HSE06+D3 run on Li3N [P6_3/mmc] finished: total magnetic moment per atom = 0.0 μB/atom
DFT (PBEsol) run on ScZr3N4 [Pm-3m] finished: total magnetic moment per atom = 0.0 μB/atom
optB86b-vdW run on β-GaS finished: total magnetic moment per atom = 0.0 μB/atom
r2SCAN+U run on Sr4SnN4 [P-1] finished: total magnetic moment per atom = 0.0 μB/atom
r2SCAN meta-GGA run on YMgCo2Ni2 [Imm2] finished: total magnetic moment per atom = 0.6 μB/atom
r2SCAN+U run on YNiF5 [C2/c] finished: total magnetic moment per atom = 0.0 μB/atom
r2SCAN meta-GGA run on LuIrSn [P-62m] finished: total magnetic moment per atom = 0.0 μB/atom
HSE06 hybrid DFT run on pyrite-type ZnO2 finished: total magnetic moment per atom = 0.0 μB/atom
r2SCAN meta-GGA run on Mg3Ga [Pm-3m] finished: total magnetic moment per atom = 0.0 μB/atom
r2SCAN meta-GGA run on Rh2VSn [I4/mmm] finished: total magnetic moment per atom = 0.0 μB/atom
rev-vdW-DF2 run on Ho2SBr2 [R-3m] (remark: 4f moments left out) finished: total magnetic moment per atom = 0.0 μB/atom
r2SCAN meta-GGA run on ordered Ge0.125Si0.875 [P-43m] finished: total magnetic moment per atom = 0.0 μB/atom